Simulation summary

With ωB97M-V//ωB97X-D3(BJ), we obtain for gaseous RuO(CH3N(CH3)NH)F3 (remark: spin-contaminated) an energy of the triplet relative to the singlet of 16.8 kJ/mol.

With ωB97M-V//ωB97X-D3(BJ), we obtain for gaseous RhH(O)(CO)3 (remark: a species has a lower, rearranged form) an energy of the triplet relative to the singlet of 42.1 kJ/mol.

Calculations on gaseous RhCl3(CO) with PBE0-D3(BJ)//ωB97X-D3(BJ) yield an energy of the triplet relative to the singlet of 17.2 kJ/mol.

Calculations on gaseous Ni(SiHCl2)Cl with ωB97M-V//ωB97X-D3(BJ) yield an energy of the triplet relative to the singlet of 25.3 kJ/mol.

With r²SCAN-D4//ωB97X-D3(BJ), we obtain for gaseous Ni(SiClF2)(tmeda)Cl (tmeda: tetramethylethylenediamine) an energy of the triplet relative to the singlet of 23.5 kJ/mol.

With PBE0-D3(BJ)//ωB97X-D3(BJ), we obtain for gaseous RuO(CH2CHCHCH2)(CO)2 an energy of the triplet relative to the singlet of 22.4 kJ/mol.